Relaxed structures from a DFT study of these cases:
- an O vacancy with added N near the interface of amorphous HfO2 on amorphous Al2O3
- an O vacancy near the interface of amorphous HfO2 on amorphous Al2O3

They can include metastable forms and reference structures, such as a clean host or a free molecule. Learned potentials proposed many of the starting structures, and made any amorphous part.

A periodic cell (Al52Hf40NO157, net moment 1 μB), relaxed in r2SCAN:
250
Lattice="11 0 0 0 11 0 0 0 23.3476" pbc="T T T"
Al 7.78 5.742 0.007
Al 3.325 7.172 0.04
O 0.746 4.536 0.154
Hf 0.051 6.59 0.21
Hf 4.691 2.295 0.442
Hf 1.18 9.534 0.37
O 2.399 0.202 0.534
O 9.654 3.116 0.519
O 3.757 5.464 0.549
O 7.131 7.276 0.623
Hf 8.169 1.852 0.757
Hf 8.083 8.966 1.014
Hf 4.519 10.003 0.979
O 10.084 8.295 1.099
O 1.697 7.625 1.241
O 8.595 0.002 1.433
O 4.42 7.825 1.364
O 7.476 5.005 1.614
O 0.974 1.981 1.668
O 6.331 9.825 1.758
Hf 5.373 5.831 1.874
O 4.413 1.142 2.008
O 5.064 3.761 1.96
O 10.227 5.731 2.038
Hf 0.073 3.818 2.155
O 0.858 9.909 2.368
O 7.078 1.78 2.602
O 3.41 9.946 2.639
Hf 2.334 0.747 2.742
O 1.649 4.421 3.081
Hf 2.919 8.015 3.124
Hf 10.687 8.278 3.105
O 8.472 9.039 3.115
Hf 7.412 10.895 3.308
Hf 8.443 5.317 3.376
O 3.933 6.307 3.389
O 9.551 3.539 3.544
O 6.595 6.506 3.487
Hf 5.315 2.645 3.67
O 1.22 7.171 3.847
O 3.501 1.827 4.142
O 9.46 7.022 4.191
O 7.058 3.981 4.305
O 8.97 0.552 4.443
O 1.246 0.943 4.409
O 4.495 4.242 4.599
Hf 2.6 5.163 4.63
Hf 7.517 7.989 4.729
O 6.353 9.777 4.659
O 10.811 9.157 4.946
Hf 8.401 2.507 5.022
O 3.287 8.607 4.976
O 6.477 1.587 5.192
Hf 10.769 0.129 5.439
Hf 5.785 5.579 5.538
O 1.874 3.581 5.638
O 7.84 6.014 5.596
O 5.782 7.592 5.854
Hf 4.725 9.357 6.036
Hf 2.64 1.692 6.067
O 10.269 5.24 6.126
Hf 10.763 7.282 6.092
O 4.212 0.344 6.221
O 10.232 2.026 6.167
O 1.546 6.147 6.224
O 8.522 8.682 6.25
O 3.931 5.657 6.685
O 1.445 0.131 6.775
O 8.162 3.279 6.824
O 4.39 2.859 6.934
Hf 0.791 4.303 7.233
Hf 5.719 1.368 7.271
O 9.962 10.63 7.344
O 6.412 5.073 7.391
Hf 8.555 5.195 7.378
O 1.052 8.301 7.395
Hf 8.005 9.973 7.613
O 7.774 0.978 7.69
O 5.973 10.215 7.662
Hf 2.732 7.004 7.832
O 9.668 7.021 7.848
O 1.745 2.54 7.92
O 3.804 8.797 7.875
Hf 9.509 1.98 8.105
O 10.12 3.901 8.311
Hf 4.759 4.338 8.312
Hf 0.717 10.085 8.345
O 1.604 5.463 8.702
O 4.261 1.059 8.865
O 6.278 2.962 9.076
O 4.354 6.164 9.176
O 10.859 0.905 9.347
O 8.459 9.4 9.413
Hf 4.384 10.113 9.425
O 8.202 5.601 9.457
O 2.212 10.578 9.637
Hf 2.318 1.984 9.793
O 3.8 3.378 9.836
Hf 9.453 7.512 9.807
O 0.047 8.824 9.909
O 2.39 7.47 9.986
O 5.817 8.606 10.026
O 8.839 2.397 10.164
O 5.986 0.138 10.43
Hf 7.766 4.036 10.538
O 1.293 3.714 10.621
Hf 5.326 2.081 10.775
Hf 1.544 5.738 10.8
Hf 4.473 7.333 10.778
O 10.559 6.268 10.945
Hf 7.26 9.726 11.084
O 3.689 9.194 11.205
Hf 10.175 0.97 11.272
O 3.615 1.377 11.412
O 5.89 4.111 11.377
O 8.221 7.827 11.368
Hf 1.58 9.138 11.359
O 1.227 1.451 11.567
O 8.358 0.278 11.914
O 3.422 5.78 12.042
O 10.876 10.25 12.119
Al 0.821 3.189 12.243
O 5.902 6.693 12.177
N 8.716 4.527 12.405
O 1.433 7.408 12.388
Al 10.048 5.832 12.627
O 6.298 1.823 12.698
Al 5.226 5.155 12.71
Al 2.573 1.183 12.846
O 10.318 2.356 12.781
O 0.609 4.928 12.848
Al 7.37 7.441 12.925
O 6.84 9.19 13.001
O 2.086 10.347 13.123
O 2.17 2.966 13.395
Al 7.94 1.013 13.504
Al 2.585 6.625 13.529
O 8.875 6.756 13.68
O 3.987 0.678 13.872
Al 0.233 10.47 13.903
O 6.363 4.412 13.963
O 3.478 8.1 13.97
Al 8.08 4.159 14.143
Al 5.476 1.464 14.228
Al 3.439 9.941 14.306
O 9.494 0.186 14.36
O 8.402 2.484 14.435
O 4.406 5.677 14.363
O 6.769 0.325 14.691
O 0.849 1.053 14.739
Al 1.483 4.051 14.705
O 6.602 7.4 14.743
Al 10.179 2.026 14.779
Al 6.72 9.541 14.754
O 0.29 9.085 14.891
O 1.966 5.784 15.012
Al 4.794 7.468 14.985
O 10.741 3.831 15.158
Al 5.273 4.437 15.338
O 5.012 9.421 15.305
O 5.139 2.651 15.573
O 8.209 9.125 15.647
O 8.344 5.066 15.719
Al 8.252 7.244 15.678
O 2.914 10.652 15.862
Al 2.082 1.226 16.039
O 2.263 3.097 16.003
O 9.946 6.964 16.228
Al 9.19 10.61 16.179
Al 10.203 5.119 16.382
Al 0.048 8.366 16.409
O 9.857 1.429 16.464
O 4.212 7.144 16.613
Al 2.271 6.199 16.796
O 5.778 4.886 16.962
Al 4.258 10.194 17.02
O 1.586 7.818 17.189
Al 5.527 2.247 17.321
O 0.717 5.38 17.284
O 10.375 9.807 17.338
Al 7.586 4.787 17.379
O 7.359 6.965 17.379
O 8.002 0.128 17.513
O 7.217 2.886 17.465
O 5.331 0.548 17.558
Al 8.611 1.804 17.579
O 2.491 1.473 17.738
Al 5.593 7.46 17.704
Al 2.466 3.305 17.786
O 9.506 4.408 17.918
O 3.15 5.06 17.881
O 5.512 9.178 17.878
O 2.945 9.999 18.269
O 4.388 3.079 18.484
Al 4.835 4.906 18.521
Al 6.732 10.353 18.498
Al 2.045 8.605 18.69
O 1.089 3.487 18.94
Al 0.122 5.025 18.995
Al 10.61 10.384 19.045
O 7.565 5.154 19.148
O 5.231 6.554 19.145
O 9.186 2.098 19.192
Al 7.984 7.018 19.209
Al 2.644 0.465 19.274
O 7.6 8.926 19.335
O 0.807 0.588 19.512
O 9.693 6.876 19.456
O 0.54 8.97 19.536
Al 8.762 3.872 19.62
O 1.086 6.241 19.937
O 2.96 7.941 20.014
O 6.674 0.425 20.056
Al 0.909 2.251 20.184
O 2.671 1.97 20.303
O 5.277 4.447 20.312
O 9.415 10.763 20.292
Al 3.9 3.187 20.431
Al 10.957 7.556 20.407
Al 8.234 1.276 20.49
O 10.221 4.272 20.554
O 3.741 10.655 20.572
O 7.758 3.025 20.831
Al 2.645 6.318 20.8
O 7.224 7.087 20.917
Al 5.727 6.134 20.955
O 2.918 4.537 21.139
Al 7.239 8.83 21.068
Al 5.269 0.313 21.247
Al 3.955 8.899 21.159
O 5.025 2.248 21.44
O 5.646 9.405 21.509
Al 6.339 3.52 21.634
O 4.317 6.983 21.722
O 0.443 2.428 21.908
Al 9.569 10.628 22.037
O 0.062 8.09 22.112
O 8.516 1.029 22.261
Al 10.366 3.898 22.349
O 6.435 5.144 22.371
O 8.377 9.339 22.357
O 1.939 6.384 22.46
O 9.44 5.567 22.738
O 3.118 8.977 22.824
O 0.082 10.951 22.844
Al 2.5 4.584 22.923
O 5.18 0.405 23.036
O 2.821 2.822 23.241
Al 1.338 1.587 23.274
O 6.61 2.76 23.29

A periodic cell (Al52Hf40NO157, charge +3), relaxed in r2SCAN:
250
Lattice="11 0 0 0 11 0 0 0 23.3476" pbc="T T T"
Al 3.328 7.174 0.035
O 0.766 4.509 0.147
Hf 0.084 6.547 0.243
Hf 1.214 9.478 0.329
Hf 4.702 2.283 0.444
O 9.681 3.109 0.519
O 2.454 0.146 0.592
O 3.782 5.463 0.552
O 7.124 7.258 0.657
Hf 8.184 1.863 0.809
Hf 4.52 10.012 1.024
Hf 8.098 8.941 1.073
O 1.805 7.61 1.198
O 10.096 8.236 1.152
O 4.426 7.844 1.364
O 8.602 10.996 1.478
O 7.523 4.978 1.568
O 0.959 1.9 1.671
Hf 5.428 5.808 1.78
O 6.339 9.816 1.782
O 5.099 3.752 1.943
O 4.443 1.126 2.032
O 10.233 5.655 2.032
Hf 0.063 3.732 2.105
O 0.95 9.827 2.372
Hf 2.317 0.678 2.749
O 7.106 1.798 2.663
O 3.522 9.917 2.834
O 1.734 4.368 2.856
Hf 2.958 7.979 3.078
Hf 10.739 8.268 3.128
O 8.469 9.04 3.152
Hf 8.479 5.286 3.301
Hf 7.401 10.896 3.307
O 4.021 6.312 3.39
O 9.56 3.497 3.538
O 6.645 6.486 3.46
Hf 5.247 2.598 3.64
O 1.277 7.099 3.624
O 3.407 1.829 4.093
O 9.452 6.978 4.175
O 7.093 4.031 4.338
O 1.188 0.832 4.413
Hf 2.548 5.116 4.421
O 8.915 0.547 4.506
O 4.47 4.206 4.526
Hf 7.466 7.993 4.697
O 6.324 9.793 4.68
Hf 8.376 2.521 5.018
O 10.808 9.114 4.95
O 6.401 1.639 5.202
O 3.126 8.258 5.267
Hf 5.75 5.598 5.373
Hf 10.711 0.071 5.458
O 1.778 3.543 5.471
O 7.784 6.131 5.717
O 5.723 7.609 5.778
O 1.274 6.089 5.88
Hf 2.522 1.644 6.013
Hf 4.679 9.363 6.003
O 4.088 0.278 6.084
O 10.252 2.048 6.137
Hf 10.349 7.241 6.127
O 8.566 8.698 6.197
O 10.047 5.17 6.252
O 3.859 5.683 6.489
O 4.175 2.788 6.743
O 1.355 0.042 6.832
O 8.16 3.211 6.896
Hf 0.723 4.263 7.006
Hf 2.576 7.213 7.068
Hf 5.588 1.346 7.155
O 6.235 5.045 7.3
O 0.792 8.22 7.32
O 9.853 10.672 7.431
Hf 8.316 5.145 7.47
O 7.654 0.876 7.608
Hf 7.887 9.886 7.622
O 5.842 10.148 7.615
O 1.654 2.534 7.824
O 9.395 7.011 7.914
O 3.663 8.769 7.866
Hf 9.423 1.803 8.026
Hf 4.531 4.313 8.043
O 1.822 5.48 8.293
O 10.198 3.813 8.396
Hf 0.605 9.986 8.379
O 3.981 0.972 8.734
O 5.87 2.815 8.675
O 10.996 0.88 9.383
O 8.377 9.342 9.429
Hf 4.272 10.081 9.443
O 4.273 5.908 9.472
O 8.336 5.407 9.576
Hf 2.082 1.736 9.667
O 3.48 3.473 9.7
O 2.096 10.449 9.691
Hf 9.402 7.406 9.897
O 0.028 8.66 9.934
O 8.901 2.229 9.954
O 5.75 8.597 10.036
Hf 2.379 5.273 10.213
Hf 9.684 4.089 10.299
O 5.863 0.161 10.39
Hf 5.181 2.139 10.438
O 1.025 3.742 10.473
O 2.306 7.277 10.468
Hf 4.459 7.347 10.896
O 10.487 6.004 10.953
Hf 7.197 9.759 11.097
O 3.487 1.361 11.217
Hf 10.122 0.989 11.322
O 3.623 9.212 11.253
Hf 1.504 9.02 11.418
O 8.306 7.884 11.499
O 1.125 1.515 11.715
O 8.239 0.346 11.841
N 6.574 3.125 11.768
O 5.253 3.735 11.837
O 10.106 3.023 12.041
O 10.905 10.192 12.08
Al 0.884 3.294 12.222
O 3.444 5.785 12.211
O 5.929 6.613 12.173
Al 10.674 6.225 12.703
Al 2.661 1.229 12.776
O 6.486 2.078 12.807
Al 5.145 5.203 12.89
Al 7.399 7.315 12.936
O 0.958 7.51 12.87
O 6.81 9.13 12.994
O 0.807 4.914 13.067
O 2.07 10.423 13.231
O 8.94 6.018 13.329
Al 8.101 1.343 13.408
O 2.248 2.962 13.37
Al 2.445 6.652 13.548
O 9.864 0.891 13.63
O 4.169 0.678 13.685
O 3.483 8.104 13.948
Al 0.29 10.715 13.86
O 6.528 4.569 13.996
Al 8.255 4.563 14.214
Al 5.549 1.552 14.254
O 8.624 2.858 14.308
Al 3.55 9.996 14.264
O 4.507 5.704 14.53
O 6.963 0.481 14.554
Al 1.585 4.111 14.707
O 6.777 7.308 14.738
Al 6.793 9.703 14.669
O 0.889 1.219 14.895
Al 10.252 2.178 14.934
Al 4.857 7.499 15
O 2.034 5.85 15.099
O 5.122 9.436 15.238
O 10.757 9.686 15.196
O 10.855 3.88 15.305
Al 5.463 4.499 15.402
O 5.231 2.715 15.575
O 8.172 9.215 15.669
O 3.082 10.793 15.804
O 8.414 5.229 15.884
O 2.417 3.194 16.013
Al 8.175 7.374 15.963
Al 2.206 1.339 16.064
O 9.974 7.106 16.121
O 9.644 1.249 16.313
Al 9.301 10.44 16.393
Al 10.274 5.228 16.454
Al 0.062 8.484 16.476
O 4.27 7.247 16.656
Al 2.347 6.288 16.84
O 5.897 4.915 17.045
O 1.629 7.948 17.143
Al 4.297 10.281 17.065
Al 5.558 2.3 17.34
O 0.754 5.544 17.358
O 5.386 0.612 17.535
O 7.275 2.866 17.459
Al 7.685 4.706 17.464
O 7.351 7.142 17.526
Al 8.572 1.69 17.618
O 10.353 9.694 17.631
O 8.041 0.02 17.652
O 2.564 1.54 17.763
Al 2.571 3.376 17.808
Al 5.583 7.552 17.818
O 3.219 5.147 17.933
O 9.601 4.422 17.963
O 5.492 9.261 17.97
O 2.934 10.07 18.239
O 4.436 3.134 18.498
Al 4.907 4.952 18.569
Al 6.762 10.33 18.64
Al 2.095 8.654 18.712
O 1.175 3.531 18.934
Al 0.205 5.048 19.033
O 9.194 2.086 19.189
O 7.659 5.165 19.188
O 5.309 6.58 19.226
Al 10.686 10.38 19.239
Al 2.681 0.51 19.291
Al 8.001 7.038 19.326
O 0.847 0.649 19.527
O 9.717 6.97 19.531
O 7.574 8.915 19.484
Al 8.853 3.867 19.659
O 0.682 9.012 19.705
O 1.125 6.278 19.972
O 3.068 7.928 19.96
O 6.704 0.462 20.116
Al 0.974 2.308 20.202
O 2.728 1.994 20.33
O 5.361 4.444 20.337
O 9.455 10.785 20.406
Al 3.964 3.201 20.453
Al 0.012 7.581 20.48
Al 8.28 1.285 20.553
O 10.321 4.26 20.562
O 3.79 10.661 20.556
Al 2.697 6.325 20.801
O 7.862 3.058 20.911
Al 5.741 6.125 21.028
O 2.981 4.544 21.145
O 7.272 7.041 21.059
Al 7.251 8.794 21.204
Al 3.99 8.906 21.158
Al 5.295 0.317 21.285
O 5.071 2.252 21.472
O 5.664 9.407 21.576
Al 6.395 3.51 21.674
O 4.332 6.989 21.75
O 0.473 2.409 21.92
Al 9.58 10.648 22.148
O 0.121 8.112 22.195
O 8.511 1.028 22.333
Al 10.406 3.878 22.351
O 8.418 9.328 22.441
O 6.399 5.125 22.458
O 1.955 6.355 22.455
O 9.479 5.57 22.722
O 3.129 8.985 22.8
Al 2.524 4.567 22.925
O 0.126 10.968 22.896
O 5.179 0.393 23.068
Al 1.354 1.533 23.28
O 6.633 2.736 23.323
O 2.829 2.795 23.253
Al 7.814 5.767 23.31

A periodic cell (Al52Hf40NO157, charge +5), relaxed in r2SCAN:
250
Lattice="11 0 0 0 11 0 0 0 23.3476" pbc="T T T"
Al 3.339 7.17 0.042
O 0.788 4.501 0.14
Hf 0.1 6.539 0.231
Hf 1.239 9.47 0.331
Hf 4.721 2.258 0.428
O 9.705 3.105 0.517
O 2.478 0.134 0.599
O 3.786 5.464 0.563
O 7.132 7.297 0.592
Hf 8.21 1.86 0.81
Hf 4.544 10.007 1.036
Hf 8.134 8.944 1.11
O 1.829 7.604 1.194
O 10.126 8.225 1.163
O 4.449 7.836 1.365
O 7.551 5.018 1.498
O 8.62 10.998 1.486
O 0.971 1.882 1.662
Hf 5.466 5.798 1.732
O 6.36 9.814 1.795
O 5.124 3.745 1.914
O 4.469 1.116 2.026
O 10.274 5.658 2.023
Hf 0.095 3.717 2.09
O 0.98 9.803 2.379
Hf 2.313 0.652 2.747
O 7.131 1.816 2.658
O 1.78 4.339 2.821
O 3.551 9.906 2.848
Hf 3.001 7.96 3.056
Hf 10.791 8.217 3.129
Hf 8.501 5.295 3.228
O 8.489 9.055 3.169
Hf 7.412 10.914 3.304
O 4.077 6.304 3.417
O 6.684 6.496 3.419
O 9.585 3.508 3.519
Hf 5.231 2.589 3.598
O 1.335 7.041 3.603
O 3.396 1.81 4.078
O 9.455 6.966 4.164
O 7.123 4.071 4.319
O 1.164 0.826 4.405
Hf 2.541 5.115 4.393
O 8.915 0.573 4.51
O 4.466 4.177 4.515
Hf 7.461 8.007 4.679
O 6.328 9.821 4.687
O 10.827 9.091 4.94
Hf 8.404 2.558 4.992
O 6.404 1.659 5.158
O 3.093 8.273 5.247
Hf 5.738 5.608 5.291
Hf 10.692 0.05 5.444
O 1.761 3.538 5.45
O 5.683 7.616 5.703
O 7.76 6.199 5.755
O 1.214 6.08 5.856
Hf 2.486 1.638 5.989
Hf 4.672 9.361 5.961
O 4.068 0.277 6.066
O 10.251 2.064 6.146
Hf 10.28 7.239 6.131
O 8.566 8.735 6.175
O 9.993 5.172 6.278
O 3.817 5.695 6.431
O 4.134 2.77 6.722
O 1.335 0.03 6.828
O 8.139 3.219 6.887
Hf 5.593 1.349 7.028
Hf 0.682 4.247 6.967
Hf 2.519 7.231 6.983
O 6.18 5.051 7.243
O 0.741 8.215 7.326
O 9.83 10.692 7.431
Hf 8.249 5.16 7.465
O 7.623 0.873 7.588
Hf 7.868 9.889 7.617
O 5.816 10.137 7.588
O 1.62 2.518 7.828
O 3.636 8.742 7.84
O 9.316 7.037 7.925
Hf 9.386 1.819 8.018
Hf 4.469 4.345 7.958
O 1.823 5.458 8.258
O 10.204 3.791 8.392
Hf 0.566 9.991 8.365
O 5.857 2.825 8.576
O 3.947 0.953 8.735
O 10.941 0.898 9.414
O 8.372 9.395 9.446
Hf 4.238 10.01 9.376
O 4.265 5.888 9.487
O 3.465 3.464 9.643
O 8.313 5.393 9.588
Hf 1.969 1.748 9.684
O 2.062 10.469 9.679
Hf 9.385 7.427 9.892
O 0.016 8.662 9.932
O 8.849 2.269 9.971
O 5.738 8.587 10.033
Hf 5.027 2.004 10.157
Hf 2.355 5.276 10.161
O 5.815 0.14 10.336
Hf 9.706 4.115 10.272
O 1.019 3.733 10.474
O 2.281 7.247 10.519
O 10.484 6.026 10.935
Hf 4.439 7.334 10.895
Hf 7.168 9.77 11.088
O 3.432 1.442 11.246
O 3.597 9.206 11.206
Hf 10.05 1.029 11.351
Hf 1.47 9.043 11.399
O 8.292 7.906 11.492
O 1.054 1.541 11.759
O 8.104 0.449 11.893
O 5.262 3.714 11.899
N 6.111 2.748 11.975
O 10.068 3.091 12.06
O 10.842 10.213 12.068
Al 0.858 3.334 12.236
O 5.935 6.627 12.158
O 3.472 5.792 12.27
Al 10.673 6.267 12.682
Al 2.637 1.275 12.819
Al 7.405 7.327 12.932
O 0.93 7.562 12.882
Al 5.118 5.315 12.978
O 6.794 9.137 12.974
O 6.479 2.397 13.07
O 0.833 4.979 13.054
O 2.045 10.435 13.172
O 8.962 6.059 13.335
O 2.228 3.002 13.374
Al 8.073 1.29 13.515
Al 2.386 6.657 13.546
O 9.825 0.886 13.652
O 4.121 0.72 13.813
Al 0.268 10.714 13.837
O 6.602 4.71 13.923
O 3.452 8.101 13.976
Al 8.325 4.599 14.225
Al 3.455 9.967 14.244
O 8.583 2.86 14.329
O 6.92 0.438 14.57
O 4.568 5.776 14.626
Al 1.592 4.103 14.725
Al 6.805 9.621 14.669
O 6.783 7.408 14.76
O 0.873 1.222 14.862
Al 10.248 2.184 14.935
Al 5.343 1.197 14.98
O 2.057 5.837 15.114
Al 4.836 7.555 15.06
O 5.096 9.487 15.231
O 10.765 9.697 15.198
O 10.825 3.905 15.264
Al 5.6 4.598 15.407
O 5.281 2.889 15.555
O 8.202 9.233 15.68
O 2.908 10.641 15.803
O 8.397 5.253 15.898
O 2.366 3.14 16.029
Al 8.198 7.401 15.999
Al 2.151 1.266 16.089
O 9.992 7.107 16.131
O 9.637 1.257 16.317
Al 9.331 10.446 16.388
Al 10.264 5.227 16.462
Al 0.082 8.492 16.476
O 4.36 7.422 16.748
O 5.182 0.766 16.754
Al 2.284 6.255 16.863
Al 4.283 10.198 16.975
O 5.959 4.944 17.084
O 1.642 7.933 17.146
Al 5.536 2.409 17.297
O 0.731 5.52 17.374
O 7.267 2.831 17.495
Al 7.724 4.663 17.491
Al 8.587 1.682 17.646
O 7.404 7.217 17.578
O 10.367 9.7 17.636
O 8.044 0.013 17.672
O 2.57 1.497 17.772
Al 2.576 3.344 17.809
O 9.583 4.359 17.932
O 3.248 5.153 17.895
Al 5.667 7.689 17.904
O 5.623 9.452 18.009
O 3.02 10.046 18.254
O 4.434 3.126 18.492
Al 4.924 5.009 18.566
Al 2.144 8.637 18.709
Al 7.023 10.189 18.809
O 1.192 3.532 18.938
Al 0.214 5.06 19.068
O 9.225 2.068 19.207
O 7.699 5.143 19.205
Al 2.699 0.486 19.312
O 5.379 6.629 19.257
Al 10.721 10.367 19.25
Al 8.075 6.952 19.376
O 0.874 0.631 19.549
O 9.802 6.853 19.523
O 7.702 8.793 19.617
Al 8.886 3.841 19.672
O 0.715 8.989 19.684
O 1.191 6.271 19.961
O 3.111 7.92 19.964
O 6.74 0.455 20.087
Al 0.999 2.305 20.206
O 2.753 1.99 20.322
O 5.382 4.446 20.305
O 9.463 10.762 20.394
Al 3.985 3.198 20.45
Al 0.067 7.559 20.477
Al 8.313 1.288 20.576
O 10.351 4.246 20.561
O 3.816 10.653 20.57
Al 2.737 6.321 20.818
O 7.887 3.054 20.923
Al 5.745 6.099 21.049
O 3.02 4.541 21.154
O 7.347 6.928 21.156
Al 4.018 8.899 21.169
Al 5.329 0.298 21.278
Al 7.293 8.68 21.334
O 5.103 2.235 21.444
O 5.713 9.377 21.536
Al 6.412 3.49 21.681
O 4.356 6.984 21.765
O 0.492 2.399 21.918
Al 9.613 10.631 22.144
O 0.138 8.107 22.183
O 8.543 1.009 22.334
Al 10.43 3.869 22.354
O 6.346 5.09 22.488
O 1.972 6.351 22.453
O 8.472 9.312 22.476
O 9.503 5.565 22.702
O 3.158 8.979 22.803
Al 2.545 4.556 22.932
O 0.16 10.958 22.883
O 5.203 0.366 23.055
O 2.852 2.781 23.243
Al 7.813 5.815 23.208
Al 1.375 1.519 23.273
O 6.653 2.702 23.313
